First-principles data

reduced-density amorphous InGaZnO4 (ρ = 4.75 g cm⁻³), O atom (bonded to 2 In, 1 Ga and 1 Zn; 3.58 Å from the defect) at interstitial H (charge -1; as a hydroxyl; nearest metals Ga at 2.4 Å, Zn at 2.6 Å, In at 2.8 Å, Zn at 3.3 Å and Zn at 3.4 Å) by LAK on r2SCAN geometries (remark: such values missed their lab check; a learned potential made the glass; metals trap two of the electrons, and in HSE06 such forms are almost never as stable as charge +1; includes a lasting rearrangement of the glass; the sign means little, as η is near 1) => C_Q (e²qQ/h) of ¹⁷O 2.15 MHz